{"compound": "wurtzite AlN with Ca on 33.3% of the cation sites and Ta on 16.7% of the cation sites", "system": "stress-free, one quasi-random Al24Ca16Ta8N48 cell, single domain", "method": "HSE", "remark": "the same calculation in r2SCAN+rVV10 missed its lab check; uncertain, as one strain is very soft; functionals disagree widely", "piezoelectric constant d33 [pm/V]": 30.1}
{"compound": "w-Al₀.₈₃Sc₀.₁₇N:Lu with Lu at 4.17% of cation sites", "system": "stress-free, one quasi-random Al38Sc8Lu2N48 cell, single domain", "method": "HSE", "remark": "the same calculation in r2SCAN+rVV10 missed its lab check", "piezoelectric constant d33 [pm/V]": 11.5, "piezoelectric constant d31 [pm/V]": -4.5, "piezoelectric constant d15 [pm/V]": -2.8, "piezoelectric constant d33,f of a clamped film (along c) [pm/V]": 7.37}
{"compound": "polar Pca2₁ ZrO₂ with cation-site fractions of 3.12% Sc and 3.12% V", "system": "stress-free, one quasi-random Zr30ScVO64 cell, single domain, axis 1 the long one and 3 along the polarization as counted from fluorite", "method": "r²SCAN", "remark": "not checked against measurements", "piezoelectric constant d33 [pm/V]": -1.9, "piezoelectric constant d31 [pm/V]": -6.4, "piezoelectric constant d32 [pm/V]": -2.9, "piezoelectric constant d15 [pm/V]": -6.9, "piezoelectric constant d24 [pm/V]": 9.1, "piezoelectric constant d33,f of a clamped film (along c) [pm/V]": -4.30}
{"compound": "wurtzite AlN co-doped with Ca (8.33% of cation sites) and Zr (8.33% of cation sites)", "system": "stress-free, one quasi-random Al40Ca4Zr4N48 cell, single domain", "method": "r²SCAN", "remark": "the same calculation in r2SCAN+rVV10 missed its lab check", "piezoelectric constant d33 [pm/V]": 8.6, "piezoelectric constant d31 [pm/V]": -3.5, "piezoelectric constant d15 [pm/V]": -3.5, "piezoelectric constant d33,f of a clamped film (along c) [pm/V]": 5.82}
{"compound": "wurtzite AlN with Ga on 83.3% of the cation sites", "system": "stress-free, one quasi-random Ga40Al8N48 cell, single domain", "method": "DFT-LDA", "remark": "the same calculation in r2SCAN+rVV10 missed its lab check", "piezoelectric constant d33 [pm/V]": 3.0, "piezoelectric constant d31 [pm/V]": -1.6, "piezoelectric constant d15 [pm/V]": -3.5, "piezoelectric constant d33,f of a clamped film (along c) [pm/V]": 2.22}
{"compound": "polar orthorhombic (Pca21) Hf₀.₅Zr₀.₅O₂ with Al on 6.25% of the cation sites and compensating vacancies on 1.56% of the O sites", "system": "stress-free, one quasi-random Hf15Zr15Al2O63 cell, single domain, axis 1 the long one and 3 along the polarization as counted from fluorite", "method": "r2SCAN+rVV10", "remark": "not checked against measurements", "piezoelectric constant d33 [pm/V]": -1.9, "piezoelectric constant d31 [pm/V]": -4.4, "piezoelectric constant d32 [pm/V]": -2.5, "piezoelectric constant d15 [pm/V]": -5.0, "piezoelectric constant d24 [pm/V]": 13.4, "piezoelectric constant d33,f of a clamped film (along c) [pm/V]": -3.80}
{"compound": "polar orthorhombic (Pca21) HfO2 with Sn on 6.25% of the cation sites and uncompensated vacancies on 3.12% of the O sites", "system": "stress-free, one quasi-random Hf30Sn2O62 cell, single domain, axis 1 the long one and 3 along the polarization as counted from fluorite", "method": "r²SCAN", "remark": "not checked against measurements", "piezoelectric constant d33 [pm/V]": -1.0, "piezoelectric constant d31 [pm/V]": -4.7, "piezoelectric constant d32 [pm/V]": -2.6, "piezoelectric constant d15 [pm/V]": -4.8, "piezoelectric constant d24 [pm/V]": 6.2, "piezoelectric constant d33,f of a clamped film (along c) [pm/V]": -3.06}
{"compound": "wurtzite ZnO co-doped with Na (4.17% of cation sites) and Ga (4.17% of cation sites)", "system": "stress-free, one quasi-random Zn44Na2Ga2O48 cell, single domain", "method": "r²SCAN", "remark": "the same calculation in r2SCAN+rVV10 missed its lab check", "piezoelectric constant d33 [pm/V]": 11.9, "piezoelectric constant d31 [pm/V]": -5.8, "piezoelectric constant d15 [pm/V]": -12.8, "piezoelectric constant d33,f of a clamped film (along c) [pm/V]": 5.93}
{"compound": "lanthanum- and aluminum-doped Pca2_1 ZrO₂ with the two dopants on 3.12% and 3.12% of the cation sites respectively and 1.56% of the O sites vacant for charge compensation", "system": "stress-free, one quasi-random Zr30LaAlO63 cell, single domain, axis 1 the long one and 3 along the polarization as counted from fluorite", "method": "DFT-LDA", "remark": "not checked against measurements", "piezoelectric constant d33 [pm/V]": -4.9, "piezoelectric constant d31 [pm/V]": 0.0, "piezoelectric constant d32 [pm/V]": -4.0, "piezoelectric constant d15 [pm/V]": -1.7, "piezoelectric constant d24 [pm/V]": 7.3, "piezoelectric constant d33,f of a clamped film (along c) [pm/V]": -6.26}
{"compound": "wurtzite AlN with Be on 8.33% of the cation sites and Ti on 8.33% of the cation sites", "system": "stress-free, one quasi-random Al40Be4Ti4N48 cell, single domain", "method": "r²SCAN", "remark": "the same calculation in r2SCAN+rVV10 missed its lab check", "piezoelectric constant d33 [pm/V]": 6.8, "piezoelectric constant d31 [pm/V]": -2.5, "piezoelectric constant d15 [pm/V]": -1.7, "piezoelectric constant d33,f of a clamped film (along c) [pm/V]": 5.12}
{"compound": "polar o-phase ZrO₂ with Si replacing 12.5% of the cations plane by plane, in adjacent cation planes normal to its a axis", "system": "stress-free, Zr28Si4O64 cell, single domain, axis 1 the long one and 3 along the polarization as counted from fluorite", "method": "DFT-LDA", "remark": "not checked against measurements; functionals disagree widely", "piezoelectric constant d33 [pm/V]": -6.4, "piezoelectric constant d33,f of a clamped film (along c) [pm/V]": -5.53}
{"compound": "lanthanum- and gadolinium-doped Pca2_1 ZrO₂ with the two dopants on 3.12% and 3.12% of the cation sites respectively and 1.56% of the O sites vacant for charge compensation", "system": "stress-free, one quasi-random Zr30LaGdO63 cell, single domain, axis 1 the long one and 3 along the polarization as counted from fluorite", "method": "GGA-PBEsol", "remark": "not checked against measurements", "piezoelectric constant d33 [pm/V]": -3.0, "piezoelectric constant d31 [pm/V]": -1.5, "piezoelectric constant d32 [pm/V]": -3.9, "piezoelectric constant d15 [pm/V]": -2.9, "piezoelectric constant d24 [pm/V]": 9.5, "piezoelectric constant d33,f of a clamped film (along c) [pm/V]": -4.81}
{"compound": "wurtzite AlN with Mg on 8.33% of the cation sites and Ta on 4.17% of the cation sites", "system": "stress-free, one quasi-random Al42Mg4Ta2N48 cell, single domain", "method": "r2SCAN+rVV10", "remark": "this method missed its lab check", "piezoelectric constant d33 [pm/V]": 7.2, "piezoelectric constant d31 [pm/V]": -2.8, "piezoelectric constant d15 [pm/V]": -2.6, "piezoelectric constant d33,f of a clamped film (along c) [pm/V]": 5.23}
{"compound": "wurtzite AlN co-doped with Mg (8.33% of cation sites) and Hf (8.33% of cation sites)", "system": "stress-free, one quasi-random Al40Mg4Hf4N48 cell, single domain", "method": "r2SCAN+rVV10", "remark": "this method missed its lab check", "piezoelectric constant d33 [pm/V]": 8.9, "piezoelectric constant d31 [pm/V]": -3.4, "piezoelectric constant d15 [pm/V]": -2.8, "piezoelectric constant d33,f of a clamped film (along c) [pm/V]": 6.26}
{"compound": "ZrO₂ with molybdenum on 6.25% of its cation sites and charge-compensating vacancies on 3.12% of its cation sites, in the polar orthorhombic Pca2_1 phase", "system": "stress-free, one quasi-random Zr29Mo2O64 cell, single domain, axis 1 the long one and 3 along the polarization as counted from fluorite", "method": "r²SCAN", "remark": "not checked against measurements", "piezoelectric constant d33 [pm/V]": -2.6, "piezoelectric constant d31 [pm/V]": -11.1, "piezoelectric constant d32 [pm/V]": -5.1, "piezoelectric constant d15 [pm/V]": -7.0, "piezoelectric constant d24 [pm/V]": 6.5, "piezoelectric constant d33,f of a clamped film (along c) [pm/V]": -6.45}
{"compound": "wurtzite GaN co-doped with Mg on 4.17% of cation sites and O on 4.17% of anion sites", "system": "stress-free, one quasi-random Ga46Mg2N46O2 cell, single domain", "method": "r2SCAN+rVV10", "remark": "this method missed its lab check", "piezoelectric constant d33 [pm/V]": 3.0, "piezoelectric constant d31 [pm/V]": -1.5, "piezoelectric constant d15 [pm/V]": -3.4, "piezoelectric constant d33,f of a clamped film (along c) [pm/V]": 2.18}